Simulation summary

Q: What does PBE+D4 give for a neutral bismuth vacancy defect (Vac<sub>Bi</sub>) in Bi<sub>2</sub>ClLuO<sub>4</sub> (P4/mmm, no. 123) (32-atom cell) (remark: doubtful)?
A: The net spin magnetisation per cell is 1.857 μ_B and the largest atomic spin magnetic moment is 0.199 μ_B.

Q: What does r2SCAN+rVV10 give for Cs substituting for Ba in Ba2ZrRuO6 (P4/mmm) (1 in 8) (remark: doubtful)?
A: The net spin magnetisation per cell is 10.04 μ_B.

Task: estimate the rev-vdW-DF2 result for an arsenic-on-selenium substitution (As<sub>Se</sub>) (site 1 of 3) in ordered Hf<sub>0.5</sub>Zr<sub>0.5</sub>S<sub>0.5</sub>Se<sub>1.5</sub> (P3m1, no. 156) (1 in 12) (remark: doubtful).
Answer: net spin magnetisation per cell 0.148 μ_B and largest atomic spin magnetic moment 0.026 μ_B

Task: estimate the WC result for a neutral La-on-Nb antisite (site 1 of 2) in LaYNb2O8 (C2) (24-atom cell).
Answer: net spin magnetisation per cell 2 μ_B and largest atomic spin magnetic moment 0.366 μ_B

Task: estimate the DFT-PBE result for a neutral native boron interstitial (B<sub>i</sub>) in wurtzite boron nitride (48-atom cell) (remark: doubtful: the cell isn't fully relaxed).
Answer: net spin magnetisation per cell 1 μ_B and largest atomic spin magnetic moment 0.364 μ_B

Q: What does PBE+D3(BJ) give for a neutral chlorine vacancy defect (Vac<sub>Cl</sub>) in Cl<sub>2</sub>NbS<sub>2</sub> (C2/m, no. 12) (30-atom cell)?
A: The net spin magnetisation per cell is 1 μ_B and the largest atomic spin magnetic moment is 0.518 μ_B.

Q: What does PBE+D3(BJ) give for an arsenic-on-tellurium substitution (As<sub>Te</sub>) (site 3 of 3) in ordered GaTe<sub>0.75</sub>S<sub>0.25</sub> (P3m1, no. 156) (8.33% As) (remark: doubtful: the moment doesn't fit the electron count, so bands are partly filled on this k-mesh)?
A: The net spin magnetisation per cell is 0.552 μ_B and the largest atomic spin magnetic moment is 0.032 μ_B.

Q: What does HSE03 give for a lead-on-antimony substitution (Pb<sub>Sb</sub>) (6-fold site) in a sheet of ordered BiSbS<sub>1.5</sub>Te<sub>1.5</sub> (1 in 4) (remark: doubtful)?
A: The net spin magnetisation per cell is 1 μ_B.

Task: estimate the DFT-PBEsol result for a neutral O vacancy (site 2 of 2) in layered Li2MnO3 (C2/m) (36-atom cell).
Answer: net spin magnetisation per cell 0.000 μ_B and largest atomic spin magnetic moment 2.691 μ_B

Task: estimate the DFT-PBEsol result for a carbon-on-nitrogen substitution (C<sub>N</sub>) in aluminum nitride (AlN) (6.25% C).
Answer: net spin magnetisation per cell 1 μ_B and largest atomic spin magnetic moment 0.324 μ_B

Task: estimate the r2SCAN+D3(BJ) result for a neutral iridium vacancy defect (Vac<sub>Ir</sub>) in potassium iridium oxide (K<sub>4</sub>IrO<sub>4</sub>) (I4/m, no. 87) (36-atom cell).
Answer: net spin magnetisation per cell 9.058 μ_B and largest atomic spin magnetic moment 0.873 μ_B

Q: What does DFT-PBE give for a neutral carbon vacancy defect (Vac<sub>C</sub>) (site 1 of 8) in C<sub>4</sub>Si (R3m, no. 160) (40-atom cell) (remark: doubtful)?
A: The net spin magnetisation per cell is 0.124 μ_B and the largest atomic spin magnetic moment is 0.024 μ_B.

Q: What does r2SCAN+rVV10 give for an antimony-on-selenium substitution (Sb<sub>Se</sub>) (site 1 of 3) in aluminum selenide (Al<sub>2</sub>Se<sub>3</sub>) (Cc, no. 9) (16.7% Sb) (remark: doubtful)?
A: The net spin magnetisation per cell is 1 μ_B.

Q: What does DFT-PBEsol give for a neutral aluminum vacancy defect (Vac<sub>Al</sub>) (site 2 of 6) in Al<sub>6</sub>As<sub>2</sub>InP<sub>5</sub> (Imm2, no. 44) (28-atom cell) (remark: doubtful)?
A: The net spin magnetisation per cell is 0.130 μ_B and the largest atomic spin magnetic moment is 0.024 μ_B.

Q: What does DFT-PBE give for Cu substituting for Zn in spinel ZnGa2O4 (Fd-3m) (1 in 4)?
A: The net spin magnetisation per cell is 1 μ_B and the largest atomic spin magnetic moment is 0.613 μ_B.

Task: estimate the DFT-PBEsol result for a neutral gallium vacancy defect (Vac<sub>Ga</sub>) (site 4 of 4) in indium gallium aluminum nitride (InGa<sub>4</sub>AlN<sub>6</sub>) (P3m1, no. 156) (36-atom cell) (remark: doubtful: the moment doesn't fit the electron count, so bands are partly filled on this k-mesh).
Answer: net spin magnetisation per cell 2.125 μ_B and largest atomic spin magnetic moment 0.540 μ_B

Task: estimate the r2SCAN+rVV10 result for an antimony-on-sulfur substitution (Sb<sub>S</sub>) (site 5 of 6) in ordered W<sub>0.5</sub>Mo<sub>0.5</sub>S<sub>1.5</sub>Se<sub>0.5</sub> (Cm, no. 8) (16.7% Sb) (remark: doubtful).
Answer: net spin magnetisation per cell 0.150 μ_B and largest atomic spin magnetic moment 0.059 μ_B

Task: estimate the DFT-PBEsol result for a neutral arsenic vacancy defect (Vac<sub>As</sub>) in AsIn<sub>3</sub>P<sub>2</sub> (P3m1, no. 156) (24-atom cell) (remark: doubtful: the moment doesn't fit the electron count, so bands are partly filled on this k-mesh).
Answer: net spin magnetisation per cell 0.555 μ_B and largest atomic spin magnetic moment 0.035 μ_B

Q: What does PBE+D4 give for a neutral indium vacancy defect (Vac<sub>In</sub>) in indium phosphide (InP) (32-atom cell) (remark: doubtful: the moment doesn't fit the electron count, so bands are partly filled on this k-mesh)?
A: The net spin magnetisation per cell is 1.889 μ_B and the largest atomic spin magnetic moment is 0.332 μ_B.

Q: What does WC give for Ti substituting for Ga (site 3 of 3) in Ga3Al3P2As4 (P3m1) (1 in 9) (remark: doubtful)?
A: The net spin magnetisation per cell is 1 μ_B.

Q: What does DFT-PBEsol give for a lithium-on-magnesium substitution (Li<sub>Mg</sub>) (site 1 of 2) in ordered Mg<sub>0.8</sub>Zn<sub>0.2</sub>O (C2/m, no. 12) (25% Li)?
A: The net spin magnetisation per cell is 1 μ_B and the largest atomic spin magnetic moment is 0.271 μ_B.

Q: What does DFT-r2SCAN give for an aluminum-on-tin substitution (Al<sub>Sn</sub>) in ordered Sn<sub>0.25</sub>Si<sub>0.75</sub>C (P-43m, no. 215) (1 in 8) (remark: doubtful)?
A: The net spin magnetisation per cell is 0.996 μ_B.

Task: estimate the DFT-PBE result for a carbon-on-nitrogen substitution (C<sub>N</sub>) (site 1 of 2) in β-silicon nitride (1 in 16).
Answer: net spin magnetisation per cell 1 μ_B and largest atomic spin magnetic moment 0.773 μ_B

Q: What does DFT-PBE give for a gallium-on-manganese substitution (Ga<sub>Mn</sub>) in manganese sulfide (MnS) (I-4m2, no. 119) (1 in 16)?
A: The net spin magnetisation per cell is 4 μ_B and the largest atomic spin magnetic moment is 3.844 μ_B.

Task: estimate the revPBE result for a gallium-on-cadmium substitution (Ga<sub>Cd</sub>) (site 1 of 2) in ordered Cd<sub>0.4</sub>Zn<sub>0.6</sub>S (Cm, no. 8) (1 in 6) (remark: doubtful: the moment doesn't fit the electron count, so bands are partly filled on this k-mesh).
Answer: net spin magnetisation per cell 0.778 μ_B and largest atomic spin magnetic moment 0.211 μ_B

Task: estimate the DFT (LDA) result for P substituting for Se in InGaSSe (P-6m2) (1 in 8) (remark: doubtful: the moment doesn't fit the electron count, so bands are partly filled on this k-mesh).
Answer: net spin magnetisation per cell 0.555 μ_B and largest atomic spin magnetic moment 0.132 μ_B

Q: What does DFT (LDA) give for a nitrogen-on-oxygen substitution (N<sub>O</sub>) (site 1 of 2) in potassium peroxide (KO) (P-62m, no. 189) (1 in 18)?
A: The net spin magnetisation per cell is 1 μ_B and the largest atomic spin magnetic moment is 0.433 μ_B.

Q: What does DFT-PBEsol give for Hg substituting for Na (site 1 of 2) in Na4LiF5 (R-3m) (1 in 12) (remark: doubtful)?
A: The net spin magnetisation per cell is 0.125 μ_B and the largest atomic spin magnetic moment is 0.030 μ_B.

Q: What does DFT (LDA) give for N substituting for O in BeO (P42/mnm) (12.5% N)?
A: The net spin magnetisation per cell is 0.996 μ_B and the largest atomic spin magnetic moment is 0.678 μ_B.

Task: estimate the DFT (LDA) result for a neutral Li interstitial in ferroelectric LiTaO3 (R3c) (40-atom cell) (remark: doubtful).
Answer: net spin magnetisation per cell 0.014 μ_B and largest atomic spin magnetic moment 0.003 μ_B

Task: estimate the DFT-PBEsol result for a magnesium-on-scandium substitution (Mg<sub>Sc</sub>) (4-fold site) in ordered ScGa<sub>0.5</sub>Al<sub>0.5</sub>O<sub>3</sub> (Cm, no. 8) (25% Mg).
Answer: net spin magnetisation per cell 1 μ_B and largest atomic spin magnetic moment 0.367 μ_B

Q: What does DFT (LDA) give for a nitrogen-on-oxygen substitution (N<sub>O</sub>) in rhombohedral lanthanum aluminate (16.7% N)?
A: The net spin magnetisation per cell is 1 μ_B and the largest atomic spin magnetic moment is 0.527 μ_B.